Simulation summary

Sr2RuPbO6 (space group I4/m), on the lattice of Sr2RuSnO6 by PBEsol → calculated band-gap energy 0.0 eV
ordered Si0.5Ge0.375Sn0.125 (space group R3m, No. 160) by SCAN → calculated band-gap energy 0.4 eV